DFT results

* BPd$_{2}$ (Pnnm): r²SCAN shear modulus 49 GPa, Young's modulus 136 GPa
* TlAg16Al7B8Se32 (P-4): HSEsol volume 21 Å³ per atom